When nitrogen vacancy (V_N) in the vicinity of the Si₂N₂O/Si(001) interface (Si side of interface 1, 0.2 Å in, site bound to 3 Si) is calculated with HSE06 (remark: one site in one model; the defect moves or rebonds away from this site; this method missed its lab check), the effective correlation energy U for defect charge q = 0 is 0.10 eV.